First-principles data

Calculations on the cesium gallium niobium bromide Cs$_{4}$GaNbBr$_{12}$ in R-3m, no. 166 (uniaxial strain ∥ [1-100]: +0.5%) with DFT-PBE yield a strain energy per atom of 0.014 meV atom⁻¹ and a uniaxial stress (+ tensile, − compressive) of 0.044 GPa.

Calculations on C2 N2 Ti3 V1 in Cm, no. 8 (biaxial ε$_{∥}$ = -3.6%, (001) plane) with PET-MAD-S 1.6 (machine-learned potential) yield a strain energy per atom of 47.11 meV atom⁻¹ and a half-trace of the in-plane stress tensor (compression negative) of -23.04 GPa.